First-principles data

low-density amorphous InGaZnO4 (5.53 g/cm³), Zn atom (bonded to 4 O; 3.70 Å from the defect) at interstitial H (charge +1; as a hydroxyl; nearest metals Zn at 2.4 Å, Ga at 2.6 Å, Ga at 2.6 Å, In at 3.1 Å and Zn at 3.2 Å) by HSE06 on r2SCAN geometries (remark: such values missed their lab check; a learned potential made the glass) => ⁶⁷Zn NMR quadrupolar coupling parameter C_Q -22.2 MHz
wurtzite GaN with Zn on 8.33% of the cation sites and Ti on 8.33% of the cation sites, (0001) film at +2% biaxial strain, one quasi-random Ga40Zn4Ti4N48 cell by DFT-LDA (remark: not checked against measurements) => longitudinal wave velocity along the c axis at constant electric displacement 7.51 km/s
O_i in a-In-Ga-Zn-O (In:Ga:Zn = 1:3:2), at a site where it rests at charge 0 as a peroxide ion, with O bonded to Ga at 1.88 Å, Zn at 2.08 Å, and O bonded to Ga at 1.84 Å by HSE (remark: a learned potential made the glass; not checked against measurements, and a related check on crystals missed; the RPA puts such levels lower in energy; one site in one model) => charge-state transition level (0/−2) under the CBM 1.31 eV
the gas-phase ion-pair formation e⁻ + RuS → Ru⁺ + S⁻ + e⁻ by CCSD(T)//ωB97X-D3(BJ) (remark: not checked against measurements; includes a large, rough spin-orbit shift; an atom's spin-orbit lowering may be too small) => thermodynamic threshold energy at 0 K 9.18 eV
AgCdSb (F-43m), r2SCAN structure by r2SCAN + spin-orbit coupling + Boltzmann transport with a constant mean free path (remark: the same calculation in r2SCAN missed its lab check; without dispersion, so weakly bound layers or chains may lie too far apart; the mean Hall coefficient's sign depends on the scattering that is assumed) => ordinary RH at 295 K (low-field limit, negative if electron-like) -0.704 ×10⁻¹⁰ m³/C
HBr/Si(100) at a coverage of 5.1 HBr per nm², starting from the clean p(2×2) buckled-dimer surface, cell area 1.18 nm² by r2SCAN+rVV10 (remark: a rebuilt layer, which a real surface needn't reach; this method missed its lab check on level shifts) => vacuum-level shift ΔE_vac from the unmodified surface, with the slab-interior potential as reference 0.30 eV
tetragonal (P42/nmc) Hf0.5Zr0.5O2 with Gd on 12.5% of the cation sites and Ta on 12.5% of the cation sites, stress-free, one quasi-random Hf12Zr12Gd4Ta4O64 cell by r²SCAN (remark: not checked against measurements; the tetragonal cell is distorted, and is tetragonal only on average) => mean high-frequency relative permittivity 4.88
CaF2 (Fm-3m), slip by 1/2[1-10] on (110), between atomic planes 1.92 Å apart by HSE06 on r2SCAN geometries (remark: not checked against measurements) => γus (normal relaxation only) 1320 mJ/m²
elementary step HfH* → Hf* + H* on Hf/N-terminated HfN(100) by RPBE//rev-vdW-DF2 (remark: this method puts whole depositions too far uphill; the program warned about an electronic state) => ΔEr (each adsorbed species calculated separately) 0.59 eV
amorphous-like RuO2 layer on Ru(0001) with 3.8 surface OH per nm² (modelling Ru's native oxide), MoOCl4 adsorbed, supercell area of 1.57 nm² by RPBE//r2SCAN+rVV10 (remark: not checked against measurements; includes a rearrangement of the surface; its electronic state is in doubt; one patch of a glass that a learned potential made) => adsorption energy for molecular (undissociated) adsorption, negative if favorable 0.35 eV
reaction Ni(tmeda)Cl2* → Ni(tmeda)Cl* + Cl* on Ni-terminated δ-Ni2Si(100) (axes b < a < c), tmeda: tetramethylethylenediamine by rev-vdW-DF2 (remark: this method puts whole depositions too far uphill) => ΔEr (each adsorbed species calculated separately) -1.38 eV
aqueous cleavage of the Ge-O bond of Ge(OH)3-OSiH3 (a cluster model of SiGe's oxide) by NH2OH (by its O), 3 extra explicit H2O, [etchant] = 1 M, associative pathway by ωB97M-V/C-PCM//B3LYP-D4 (remark: this method missed its lab check; the change with temperature is unreliable) => base-10 logarithm of the per-bond Eyring rate in s⁻¹ at 80 °C and an etchant concentration of 1 mol L⁻¹ 1.3
LaNi5P3 (Cmcm), r2SCAN structure, axes a < c < b by HSE => ballistic conductance per unit area across the (111) plane 0.455 ×10¹⁵ S/m²
solid Ga2(NEt2)2(tBu)Cl3, molecular solid crystallizing in P21/c, primitive cell containing 4 formula units by rev-vdW-DF2 => Ga-Cl bond length (avg.) 2.200 angstrom, Ga-C bond length (avg.) 2.004 angstrom, Ga-N bond length (avg.) 2.025 angstrom, shortest Cl···H contact between neighbouring molecules 2.77 angstrom, closest approach of hydrogen atoms in different molecules 2.16 angstrom, shortest Cl···C contact between neighbouring molecules 3.47 angstrom
pristine α-Al2O3(0001), reaction AlCl3(PMe3)* + 3 H* (on O) → Al vacancy holding 3 H + AlCl3(PMe3)(g) at a top Al atom (originally bonded to 3 O), cell area 1.37 nm² by rev-vdW-DF2//r2SCAN+rVV10 (remark: not checked against measurements; a state may be metastable) => etch product desorption energy 2.63 eV
hydroxylated monoclinic HfO2(-111), with 2.3 terminal OH and 2.3 bridging OH per nm², C atom (bonded to 2 H, C and Si) of intact adsorbed (3-aminopropyl)triethoxysilane, coverage 0.76 per nm² by PBEsol ΔSCF on r2SCAN+rVV10 geometries (remark: its lab check passed, but had no case like this; partly dissociated, with a bond stretched by over 18%; a bond of the surface opens) => EB(C 1s) (adsorbate-free surface E_vac = 0, calibrated to one experimental line) 288.79 eV